Computed values

ωB97X-D3(BJ) gives an intermediate on the gas-phase potential energy surface for Pt(CH3)2(CO)2 + Si2H6 → Pt(SiH3)(CH3)(CO)2 + SiH3CH3 (singlet spin state, its reacting bonds limited to the old platinum–carbon and the new platinum–silicon) a Si-C distance (bond that the reaction forms) of 2.99 Å and a Si-C Mayer bond order (bond that the reaction forms) of 0.10.